At the r2SCAN+rVV10 with HSE06 band edges level, a film of cubic ThRh$_3$(110) on cubic CsBr(110) (remark: this method failed a lab check: a barrier's change between two metals on one substrate) shows an n-type barrier height of 1.47 eV and a p-type barrier height of 4.09 eV. At the r2SCAN+rVV10 with HSE06 band edges level, Ga(010) on LaScO3(001) (orthorhombic perovskite structure) shows an n-type barrier height of 2.09 eV. At the r2SCAN+rVV10 with HSE06 band edges level, Ni(111) deposited on Al$_2$O$_3$(01−12) (corundum type) shows an n-type barrier height of 4.29 eV. In experiments on Ni on Al2O3, the Schottky barrier for electrons is 3.5 eV (approximate, MOCVD film on GaN, reverse bias -1 V, thermal I-V activation energy). According to r2SCAN+rVV10 with HSE06 band edges, a film of hexagonal SrAg$_5$(0001) on rhombohedral MgPSe$_3$(0001) (remark: this method failed a lab check: a barrier's change between two metals on one substrate) has an n-type barrier height of 0.819 eV and a p-type barrier height of 2.18 eV. According to r2SCAN with HSE06 band edges, the ZrGe$_2$/Ga$_2$AsSb(110) interface (remark: this method failed a lab check: a barrier's change between two contacts on one III–V crystal; this method failed a lab check: a barrier's change between two nitrides or other such compounds on Si or Ge) has an n-type barrier height of 0.0615 eV and a p-type barrier height of 0.350 eV. At the r2SCAN+rVV10 with HSE06 band edges level, Sb(0001) deposited on SiO$_2$(0001) (quartz type) shows an n-type barrier height of 2.27 eV. At the r2SCAN+rVV10 with HSE06 band edges level, Cmcm ZrSi2(001) on Ia-3 Y2O3(110) (remark: this method failed a lab check: a barrier's change between two metals on one substrate) shows an n-type barrier height of 1.60 eV and a p-type barrier height of 4.08 eV. At the r2SCAN with HSE06 band edges level, the IrGe/SiGe(100) interface shows an n-type barrier height of 0.835 eV and a p-type barrier height of 0.200 eV. At the r2SCAN+rVV10 with HSE06 band edges level, a film of tetragonal FePt(001) on tetragonal CaWO$_4$(001) (remark: this method failed a lab check: a barrier's change between two metals on one substrate) shows an n-type barrier height of 1.16 eV and a p-type barrier height of 4.42 eV. At the r2SCAN+rVV10 with HSE06 band edges level, a film of cubic Nb(100) on tetragonal Ag$_2$ZnSnS$_4$(001) (remark: this method failed a lab check: a barrier's change between two metals on one substrate) shows an n-type barrier height of 0.540 eV and a p-type barrier height of 0.785 eV. At the r2SCAN+rVV10 with HSE06 band edges level, I41/amd MoB(001) on P-3m1 SrZn2As2(0001) (remark: this method failed a lab check: a barrier's change between two metals on one substrate) shows an n-type barrier height of 0.186 eV and a p-type barrier height of 0.902 eV. At the r2SCAN+rVV10 with HSE06 band edges level, a film of monoclinic NbSb$_2$(20-1) on monoclinic Sb$_2$AsS$_2$(20-1) (remark: this method failed a lab check: a barrier's change between two metals on one substrate) shows an n-type barrier height of 0.574 eV and a p-type barrier height of 0.0321 eV. According to r2SCAN+rVV10 with HSE06 band edges, a film of tetragonal FePt(100) on rhombohedral LaAlO$_3$(10-14) (remark: this method failed a lab check: a barrier's change between two metals on one substrate) has an n-type barrier height of 1.58 eV and a p-type barrier height of 3.67 eV. At the r2SCAN with HSE06 band edges level, Ti5Si3 on In2AsP(001) (remark: this method failed a lab check: a barrier's change between two contacts on one III–V crystal; this method failed a lab check: a barrier's change between two nitrides or other such compounds on Si or Ge) shows an n-type barrier height of 0.0596 eV and a p-type barrier height of 0.691 eV. According to r2SCAN+rVV10 with HSE06 band edges, a film of cubic Au(110) on tetragonal ScVO$_4$(101) (remark: this method failed a lab check: a barrier's change between two metals on one substrate) has an n-type barrier height of 1.17 eV and a p-type barrier height of 2.97 eV. According to r2SCAN+rVV10 with HSE06 band edges, a film of cubic Al(111) on tetragonal Ba$_3$SiO$_5$(112) (remark: this method failed a lab check: a barrier's change between two metals on one substrate) has an n-type barrier height of 3.74 eV and a p-type barrier height of 1.20 eV.